Calculated properties

| Formula | Case | Theory | Remark | Result |
|---|---|---|---|---|
| BaHI(001) deposited on ZnAs(100) | - | r2SCAN+rVV10 | - | W_sep 0.18 J m⁻²; shortest film–substrate distance 3.32 Å; interfacial dipole energy -0.06 eV |
| fcc Co(111) deposited on SrHBr(001) | - | r2SCAN+rVV10 | this method failed a lab check: work of separation | W_sep 0.43 J m⁻² |
| CaMg2Bi2(0001) deposited on K2Se(111) | - | r2SCAN+rVV10 | - | W_sep 0.53 J m⁻²; shortest film–substrate distance 2.54 Å; interfacial dipole energy 1.58 eV |
| Pm-3m LaAlO3(100) on I-4 Cu2ZnSnS4(001) | - | r2SCAN+rVV10 with HSE06 band edges | - | valence-band edge of the film above that of the substrate -2.19 eV; conduction-band edge of the film above that of the substrate 1.35 eV |
| P-3m1 HfS2(0001) on P4/nmm SnO(001) | - | r2SCAN+rVV10 | - | W_sep 0.23 J m⁻²; shortest film–substrate distance 3.67 Å; interfacial dipole energy 0.91 eV |
| P6/mmm HfB2(0001) on R-3m Bi2Se3(0001) | - | r2SCAN+rVV10 with HSE06 band edges | this method failed a lab check: a barrier's change between two metals on one substrate | hole Schottky barrier 0.66 eV |
| Sb(0001) deposited on Y6WO12(10-11) | - | r2SCAN+rVV10 | - | shortest film–substrate distance 2.15 Å; interfacial dipole energy 0.79 eV |
| Sb2S3(101)/tetragonal PbTiO3(100) stack | - | r2SCAN+rVV10 with HSE06 band edges | - | valence-band edge of the film above that of the substrate 1.01 eV; conduction-band edge of the film above that of the substrate -0.06 eV |
| interface of Mg0.8125Hg0.1875S with Mg0.875Cd0.125S, (001) orientation, at the in-plane lattice constant of GaAs | - | HSE06 with spin–orbit coupling | - | conduction-band edge of the second layer above that of the first layer 0.549 eV; valence-band edge of the first layer above that of the second layer 0.306 eV; calculated Eg(first layer) 3.195 eV; calculated Eg(second layer) 4.050 eV |
| P42/mnm MoO2(001) on Fm-3m LaH2(111) | - | r2SCAN+rVV10 | - | W_sep 2.52 J m⁻²; shortest film–substrate distance 1.80 Å; contact potential difference Φ(film) − Φ(substrate) 1.39 eV |
| Fm-3m HoTe(100) on Pmc21 ScAlN2(010) [wurtzite (10-10)] | - | r2SCAN+rVV10 | this method failed a lab check: work of separation | W_sep 1.56 J m⁻² |
| CoSi deposited on InAlP2(110) | - | DFT-r2SCAN | - | interface energy E_int 1.75 J m⁻² |
| W5Si3 deposited on Ga2AsSb(001) | - | r2SCAN with HSE06 band edges | this method failed its lab check | electron Schottky barrier 0.20 eV; hole Schottky barrier 0.21 eV |
| Si covered by BaSiO3 | - | r2SCAN with hybrid band edges | a learned potential made the glass; this method failed its lab check | electron injection barrier 1.823 eV; hole injection barrier 3.963 eV |
| C2/m Al2O3(100) on Pm-3m RuAl(110) | - | r2SCAN+rVV10 | this method missed its lab check | film-normal component of the film material's bulk static dielectric tensor 8.03; bulk-crystal electronic permittivity of the film material in the film's out-of-plane direction 3.01 |
| CuZn(110) on B-ended VB2(0001) (aluminium diboride structure) | - | r2SCAN+rVV10 | - | W_sep 3.11 J m⁻²; work of adhesion (capped at twice the metal surface energy) 3.11 J m⁻²; contact angle 22 degrees; interfacial separation 1.93 Å |
| GeSe(001)/La2Zr2O7(110) stack | - | r2SCAN+rVV10 with HSE06 band edges | - | valence-band edge of the film above that of the substrate 3.25 eV; conduction-band edge of the film above that of the substrate -0.96 eV |
| 4H-SiC covered by Ga0.6Si0.4O1.7 | - | r2SCAN with hybrid band edges | a learned potential made the glass | hole injection barrier 3.354 eV |
| interfacial arsenic impurity on silicon lattice sites, Pt2Si(001) on Si(001) | at a coverage of 1.69 × 10¹⁴ atoms cm⁻² | DFT-r2SCAN | the Fermi level reaches a band edge; an idealized interface; this method failed its lab check | dopant-induced shift of the electron Schottky barrier -0.18 eV |
| Bi4Se3(0001) deposited on TiO(20-1) | - | r2SCAN+rVV10 | - | W_sep 1.99 J m⁻²; shortest film–substrate distance 2.54 Å; contact potential difference Φ(film) − Φ(substrate) 2.12 eV |
| ZnAl2O4(110) deposited on AgI(110) | - | r2SCAN+rVV10 | - | W_sep 0.51 J m⁻²; shortest film–substrate distance 2.17 Å; interfacial dipole energy 0.54 eV |
| Cd0.25Zn0.75O/Mg0.1875Zn0.8125O on ZnO(0001) | - | HSE06 with spin–orbit coupling | - | conduction-band edge of the second layer above that of the first layer 0.791 eV; calculated Eg(first layer) 1.862 eV; calculated Eg(second layer) 2.857 eV |
| interface of β-AlGa0.5In0.5O3 with β-Ga1.75Al0.25O3, (010) orientation, at the in-plane lattice constant of β-Ga1.75Al0.25O3 | - | a dielectric-dependent hybrid with spin–orbit coupling | - | conduction-band edge of the second layer above that of the first layer 0.236 eV; calculated Eg(first layer) 5.156 eV; calculated Eg(second layer) 5.310 eV |
| tetragonal ZrO2(001) deposited on tetragonal BaTiO3(100) | - | r2SCAN+rVV10 | - | W_sep 1.45 J m⁻²; shortest film–substrate distance 1.92 Å; interfacial dipole energy 0.50 eV |